Computed values

compound & space group & case & theory & remark & result \\
\hline
F1 Sb3 Sr5 & I4/mcm & (112) surface plane, Sb-terminated, with Sr beneath and, on the other side, terminated by 2 Sr, with Sr beneath & r2SCAN+rVV10 & - & average surface energy 0.72 J/m^2; depth of empty surface states below the conduction band minimum 0.30 eV; average isotropic surface stress (positive = tensile) 0.3 N/m \\
wurtzite BeO & P63mc & B on Be's site next to interstitial H & HSE06 hybrid DFT & B_Be–H_i(-4) may not be converged & M_tot (q = -4) 0 Bohr magnetons \\
UIn3 & Pm-3m & (111) surface, ending in UIn3 over UIn3 & r2SCAN meta-GGA & - & local magnetic moment of the topmost U atoms 2.71 Bohr magnetons \\
B2 La3 N3 Ni2 & I4/mmm & (101) surface plane, terminated by half a layer of N, with La and Ni beneath & r2SCAN meta-GGA & - & E_surf 1.59 J/m^2 \\
reidite (zirconium silicate) & - & O monovacancy, in the growth that favours it most & r2SCAN with HSE06 band edges & - & E_form at the VBM (q = +2) -5.92 eV; E_form at the VBM (q = +1) -1.88 eV; E_form at the VBM (q = 0) 1.61 eV; E_form at the VBM (q = -1) 6.89 eV; E_form at the VBM (q = -2) 12.86 eV \\
β-gallium oxide & - & diffusion of interstitial K, q = +1 & HSE06 hybrid DFT & this method missed its lab check & migration barrier along [0 1 0] 0.42 eV \\
Ca3In2Si3O12 garnet & - & Co replacing In & HSE06 hybrid DFT & further charges may be stable & trap level Et − Ev (+1/0) 0.47 eV; trap depth Ec − Et (+1/0) 5.19 eV; trap level Et − Ev (0/-1) 2.39 eV; trap depth Ec − Et (0/-1) 3.28 eV \\
Nb2 O9 Sr4 & P63/m & neutral O monovacancy, site 6h at 0.45 0.04 0.25, O-rich & r2SCAN meta-GGA & - & ΔEf without atomic relaxation 6.23 eV; change in total magnetization 0.0 Bohr magnetons \\
Pt1 Sb1 Si1 & Pbca & interstitial H atom, in the growth that favours it most & r2SCAN with HSE06 band edges & - & E_form at the VBM (q = +1) 1.46 eV; E_form at the VBM (q = 0) 1.83 eV; E_form at the VBM (q = -1) 2.69 eV \\
VSbO5 & C2/c & (110) surface, ending in O (out of VO) over V (out of VO) and O & r2SCAN meta-GGA & - & E_surf 0.73 J/m^2 \\
VSe5 & Cmcm & (021) surface, ending in 2 Se over Se and, on the other side, ending in Se over Se and Se & r2SCAN+rVV10 & - & average surface energy 0.29 J/m^2; average isotropic surface stress (positive = tensile) 0.5 N/m \\
Cu1 Ga1 O3 S1 Sr2 & P4/nmm & Cu monovacancy & r2SCAN with HSE06 band edges & - & trap level Et − Ev (0/-1) 0.10 eV; trap depth Ec − Et (0/-1) 1.96 eV \\
ordered In0.5Al0.5P & I-42d & O replacing P, in the growth that favours it most & r2SCAN with HSE06 band edges & - & defect formation energy at mid-gap 2.56 eV \\
IGZO (InGaZnO4) & P2/m & N replacing O, an ordered alloy & r2SCAN meta-GGA & - & trap level Et − Ev (0/-1) 1.29 eV \\
bixbyite In2O3 & Ia-3 & Mo on In's site & PBE0 & - & trap level Et − Ev (+3/+2) 1.98 eV; trap level Et − Ev (+2/+1) 2.69 eV \\
ordered Hf0.5Zr0.5O2 & Pc & complex of Mg replacing Hf and Sc replacing Hf, an ordered alloy & PBE0 & the host may rearrange around Mg_Hf(0) & E_bind for Mg_Hf⁰ + Sc_Hf⁻¹ → (Mg_Hf–Sc_Hf)⁻¹ (positive = bound) 0.98 eV \\
Ba3 O9 W2 & R-3c & W monovacancy & HSE06 hybrid DFT & further charges may be stable & trap level Et − Ev (-2/-4) 3.41 eV; trap depth Ec − Et (-2/-4) 1.60 eV; trap level Et − Ev (-4/-6) 3.64 eV; trap depth Ec − Et (-4/-6) 1.37 eV \\
beta-copper pyrophosphate & - & (110) surface plane, O-terminated, with O and Cu beneath & r2SCAN meta-GGA & - & local magnetic moment of the topmost Cu atoms 0.65 Bohr magnetons \\
Zr4BN3 & Pm-3m & dilute Nb solute on Zr's site & r2SCAN meta-GGA & with a chemical potential of -0.35 eV for the replaced atom & solution energy relative to the elemental solute 0.71 eV \\
O6 Sb2 W1 & P-1 & Nb replacing W, site 2i at 0.27 0.77 -0.0 & DD-RSH-CAM & further charges may be stable & trap level Et − Ev (0/-1) 0.69 eV; trap depth Ec − Et (0/-1) 2.29 eV \\
Mn2 O24 P6 Ti1 V3 & R3 & (10-11) surface plane, O-terminated, with P, O (out of MnO2), O, O, V, O and P beneath and, on the other side, O-terminated, with PO, MnO (out of MnO2) and O beneath & r2SCAN meta-GGA & - & average surface energy 1.38 J/m^2; average isotropic surface stress (positive = tensile) 0.9 N/m \\
double perovskite Eu2HoTaO6 & - & Eu–Ho antisite pair, charge: 0 & r2SCAN meta-GGA & - & formation energy of a pair of neighbouring anti-site defects 1.42 eV \\
Co2Fe0.5Mn0.5Al & Fm-3m & random substitutional alloy & r2SCAN meta-GGA & - & atomic volume 11.3 A^3/atom \\
Al3CoC3 & R-3m & random substitutional alloy & r2SCAN meta-GGA & - & average aluminum–carbon nearest-neighbour (NN) separation 2.05 angstrom; average cobalt–carbon nearest-neighbour (NN) separation 2.02 angstrom \\
Y3O4Br & Cmcm & Br vacancy & r2SCAN with HSE06 band edges & - & zero-phonon energy for hole capture at a centre of charge 0 4.16 eV; relaxation energy for hole capture in charge state 0 0.73 eV; average phonon energy for hole capture in charge state 0 48 meV; lower bound on the electron–phonon coupling strength (Huang–Rhys S) for hole capture at defect charge 0 15.4; classical barrier for nonradiative hole capture in charge state 0 4.02 eV; emission peak energy for radiative hole capture in charge state 0 3.43 eV \\
Cu2 Te3 Zr1 & C2/m & antisite Zr on the Cu sublattice, site 4i at 0.05 0 0.15, in the growth that favours it most & r2SCAN+rVV10 with HSE06 band edges & further charges may be stable & defect formation energy at mid-gap 2.19 eV \\
yttrium oxytelluride (Y2O2Te) & I4/mmm & Y monovacancy & r2SCAN with HSE06 band edges & further charges may be stable & trap level Et − Ev (-2/-3) 0.60 eV; trap depth Ec − Et (-2/-3) 1.05 eV \\
Ge2 P2 Sr1 & P42mc & S replacing P, in the growth that favours it most & r2SCAN with HSE06 band edges & - & E_form at the VBM (q = +1) 1.05 eV; E_form at the VBM (q = 0) 2.16 eV \\
O14 Pb5 Ti5 & P1 & - & r2SCAN meta-GGA & - & energy above the hull (EAH) 104 meV/atom; cohesive energy (E_coh) 5.65 eV atom⁻¹; density 7.40 g/cm^3; formation enthalpy with spin-orbit coupling -2.373 eV atom⁻¹ \\
ordered Mg0.75Hg0.25O & Cmmm & La replacing Hg & r2SCAN with HSE06 band edges & - & trap depth Ec − Et (+1/0) 0.01 eV \\
Rb2Mg5As4 & Cmcm & Mg vacancy, site 4c at 0 0.01 0.25, in the growth that favours it most & r2SCAN+rVV10 with HSE06 band edges & - & defect formation energy at mid-gap 1.31 eV \\
AgNb2Se2S4 & C2/m & - & r2SCAN+rVV10 & - & exfoliation energy (E_exf) 22.4 meV Å⁻²; E_exfol/atom 78 meV/atom; monolayer DOS at EF 0.48 per eV per atom; monolayer WF 5.57 eV; layer thickness between outermost atomic planes 3.62 angstrom \\